First-principles data

* Hf3PtAl3Ge2 (P-62m), (10-10) surface, 5.9 Å film: HSE12s calculated Eg 0.0 eV